Calculations on V_Al× (3-fold site) in hexagonal LuAl3C3 [P63/mmc] (supercell of 56 atoms) with r²SCAN (remark: doubtful: the moment doesn't fit the electron count, so bands are partly filled on this k-mesh) yield a total magnetization of the cell of 1.99 μ_B and a largest local spin magnetic moment μ_spin of 0.401 μ_B.